Calculated properties

Q: What does PBEsol on r²SCAN+rVV10 geometries give for a free-standing (101) slab of polar orthorhombic (Pca21) Hf0.5Zr0.5O2 with 8 cation layers (polar axis c, Hf and Zr in alternate planes, at -3% biaxial strain, bare) (remark: not checked against measurements; it may have no barrier to the lower form; only metastable)?
A: The vacuum level at the polarization's positive face minus that at its negative face is -2.27 eV.

Task: estimate the r²SCAN on r²SCAN+rVV10 geometries result for a free-standing (101) slab of polar orthorhombic (Pca21) ZrO2 with 7 cation layers (polar axis c, bare) (remark: not checked against measurements; it may have no barrier to the lower form; only metastable).
Answer: vacuum level at the polarization's positive face minus that at its negative face -1.80 eV